We ran r²SCAN+D3(BJ) on HfTa2Pt2S10 (C2/m) (biaxially strained by -0.75% in the (100) plane) and found that its lowest ω_opt(Γ) (< 0 if imaginary) is 47.53 cm^-1. We ran MACE-MPA-0 (machine-learned potential) on Ca3Ag2Al (P4/mmm) and found that its lowest ω_opt(Γ) (< 0 if imaginary) is 55.74 cm^-1. When YIn2AlN4 (Pm) is calculated with r2SCAN, the lowest ω_opt(Γ) (< 0 if imaginary) is 90.14 cm^-1. When Sn3S2Se4 (P-3m1) is calculated with rVV10, the lowest ω_opt(Γ) (< 0 if imaginary) is 19.66 cm^-1. When LaAg2Al2 (I4/mmm) (biaxially strained by +0.75% in the (110) plane) is calculated with PET-MAD-S 1.6 (machine-learned potential) (remark: doubtful: it relaxed to a cell whose proportions differ from the given one's by over 8%), the lowest ω_opt(Γ) (< 0 if imaginary) is 81.44 cm^-1. We ran PET-OMAD-S (machine-learned potential) on Al2InP3 (P6322) (under biaxial strain of -3.6% in the (10-10) plane, other dimensions fixed) and found that its lowest ω_opt(Γ) (< 0 if imaginary) is 75.61 cm^-1. We ran MEAM (force field) on VNi (P21/m) and found that its lowest ω_opt(Γ) (< 0 if imaginary) is 160.1 cm^-1. When LiLa2AuO2Te2 (P-4m2) is calculated with r²SCAN+D4, the lowest ω_opt(Γ) (< 0 if imaginary) is 33.26 cm^-1, the one-third of the trace of the high-frequency dielectric tensor is 7.661 and the n∞ (orientational average) is 2.768. We ran SOGGA on BeZn2S2Se (I-4m2) and found that its lowest ω_opt(Γ) (< 0 if imaginary) is 72.36 cm^-1, its one-third of the trace of the high-frequency dielectric tensor is 6.306, its n∞ (orientational average) is 2.511 and its signed birefringence (nε − nω) is 0.006. We ran MACE-MPA-0 (machine-learned potential) on InCu3O2 (R-3m) and found that its lowest ω_opt(Γ) (< 0 if imaginary) is 37.41 cm^-1. We ran PBEsol on TaTi2SiC4 (P3m1) (uniaxial strain ε = -1.6% along [0001]) and found that its lowest ω_opt(Γ) (< 0 if imaginary) is 78.42 cm^-1. We ran PBEsol on LaNi3Cu2 (P6/mmm) (biaxially strained by -1.2% in the (0001) plane) and found that its lowest ω_opt(Γ) (< 0 if imaginary) is 51.96 cm^-1.